First-principles data

1. monoclinic Ga1 In2 N4 Sc1 [No. 8]: GGA-PBEsol theoretical band-gap energy 0.98 eV